First-principles data

r2SCAN+D3(BJ) run on trigonal TaReS3Se (space group P3m1) finished: formation energy = -0.8 eV per atom
N12 run on LiCd2GaTe4 (space group I-42m), at 1.5 GPa finished: average high-frequency dielectric constant = 7.794, directionally averaged long-wavelength refractive index = 2.792
optB88-vdW run on RbKCaSnO4 (space group P2/m) finished: electron effective mass = 0.33 m0
HSE run on tetragonal Ca10MgCd (space group I4/mmm) finished: bulk elastic modulus = 19 GPa
HSE run on Ba2MnZn2As2O2 (space group I4/mmm), +1% biaxial strain in the (001) plane, other dimensions held finished: magnetic moment per atom = 0.6 Bohr magnetons per atom
r²SCAN run on tetragonal Y3Mg2Al (space group P4/mmm) finished: formation energy = -0.3 eV per atom
GGA-PBEsol run on ScBi2SbS6 (space group P1), +1.2% uniaxial strain along [001] finished: static εr = 35
r²SCAN run on orthorhombic SiO2 (space group Ama2) finished: shear modulus (VRH average) = 31.42 GPa, Young's modulus (Voigt–Reuss–Hill average) = 66.99 GPa, Poisson's ratio (Voigt–Reuss–Hill average) = 0.066, polycrystalline longitudinal elastic wave velocity vl = 5.566 km/s, transverse elastic wave velocity in the polycrystal = 3.793 km/s [observed: SiO2 (amorphous): longitudinal speed of sound 5.95 km/s (isotropic glass); SiO2 (amorphous, fused quartz): transverse speed of sound 3764 m/s; SiO2 (amorphous, glass): shear modulus 31 GPa; SiO2 (amorphous, vitreous): Young's modulus 73 GPa (298 K), Poisson's ratio 0.17 (298 K)]
HSE run on tetragonal Cu2ZnPbSe4 (space group I-4), pressure: 6 GPa (remark: doubtful) finished: calculated Eg = 0.2 eV
GGA-PBEsol run on tetragonal BaIn3Sb (space group I4mm) finished: cell volume per atom = 31 Å3/atom
DFT-LDA run on hexagonal NiSn (space group P6_3/mmc), uniaxial [0001] strain of +1.5% finished: density of states within about 0.2 eV of the Fermi energy = 0.509 states/eV per atom, average Fermi velocity = 7.117 10⁵ m/s, ΔE vs. the undeformed cell = 1.482 meV per atom, axial stress under uniaxial loading (tensile positive) = 2.045 GPa
r²SCAN run on monoclinic Bi2TlO4F (space group C2/m) (remark: without LO-TO splitting) finished: highest Γ-point phonon frequency = 480 1/cm